| compound | case | theory | remark | ⁹¹Zr Fermi contact term A_iso [MHz] |
|---|---|---|---|---|
| m-zirconia | Al substituting for Zr paired with Ta substituting for Zr, charge +1, spin 1/2, about C1 symmetry, nucleus: Zr with 7 O at 2.04 to 2.36 Å, 2.36 Å from the atom with the most spin | HSE06 | a lower, rearranged state exists; the isotropic part is numerically unsure by about 3 MHz; the isotropic part lacks core polarization | 8.72 |